Computed values

transition-state theory on CCSD(T)//PBE0-D3(BJ) gives the gas-phase reaction W(O)HF3 → WOF2 + HF (remark: not checked against measurements) a log10 of the high-pressure rate constant in s⁻¹ (200 °C) of -10.3, a log10 of the high-pressure rate constant in s⁻¹ (300 °C) of -6.1 and a log10 of the high-pressure rate constant in s⁻¹ (400 °C) of -3.1.
r2SCAN+rVV10 gives Pt(111) with adsorbed OH and no other surface species or termination layer (coverage 0.94 per nm², intact) (remark: the program warned about an electronic state) a shortest bond from adsorbate O to surface Pt of 2.13 Å and a largest change in O-H bond length on adsorption of -0.003 Å.
r²SCAN predicts that Ti-alloyed polar Pca2₁ Hf₀.₅Zr₀.₅O₂ with Ti on 6.25% of cation sites ((111) film at -3% biaxial strain, one quasi-random Hf15Zr15Ti2O64 cell, uniform polarization reversal with the polar and spacer layers swapping roles) (remark: not checked against measurements) has a switching barrier of 24.2 meV per formula unit, an energy of the reversed state relative to the start, with the dopants left in place of -0.3 meV per formula unit and a spontaneous polarization (half the charge switched along c) of 58.4 μC/cm².
HSE06 on r2SCAN+rVV10 geometries predicts that non-polar orthorhombic HfO₂ (space group Pbcn) doped with 6.25 cat.% Pb and charge-balanced by oxygen vacancies on 3.12% of oxygen sites (stress-free, one quasi-random Hf30Pb2O62 cell) (remark: not checked against measurements) has a computed band gap (counting any defect levels) of 4.49 eV.
PBE0-D3(BJ) predicts that the gas-phase reaction ZrF4(py) → ZrF4 + pyridine (py: pyridine) (remark: not checked against measurements) has a bond dissociation enthalpy at 298 K of 96.9 kJ/mol and a reaction entropy at 298 K and 1 bar of 145 J/(mol K).
a mean-field microkinetic model on RPBE//rev-vdW-DF2 (worse than guessing on published processes) gives Mo growth on Mo(110) by thermal ALD, half-cycle A: MoOCl₃, half-cycle B: HCHO (doses: 10 Pa for 2 s then 100 Pa for 10 s, with 5 s purges) (remark: this model missed its lab check; saturation is unsure, as dense layers rebuild the surface; no growth of Mo, with solid C favoured; that may be false, as this functional puts deposition too far uphill) a net Mo growth per cycle (100 °C) of 0.00 atoms/nm², a net Mo growth per cycle (200 °C) of 0.00 atoms/nm² and a net Mo growth per cycle (300 °C) of 0.00 atoms/nm².
r2SCAN + T-matrix and Boltzmann transport gives Ge on Si's site in beta-Si3N4 in P63/m (charge -2, Ge relaxed off the site, like an interstitial beside a vacancy, no free-carrier scattering, 1e20 defects/cm³, averaged over directions) (remark: this method missed its lab check on dopants that give free carriers; may not be converged in the phonon mesh; this method makes the pure crystal's conductivity far too high) a lattice thermal conductivity at 300 K (with only the defect's mass change) of 123 W/(m K).
PBE0-D3(BJ)/SMD//B3LYP-D4 predicts that the aqueous cleavage of the Si-Si bond of SiH2(OH)-SiF3 (a cluster model of silicon) by HF2⁻ (3 further explicit waters, etchant at 1 mol/L, associative path) (remark: this method missed its lab check; in ωB97M-V/SMD it lies below a neighboring minimum, so is no barrier from that side) has a Gibbs energy of the fourth transition state relative to the separated reactants (H transfer, 25 °C) of -3.9 kJ/mol.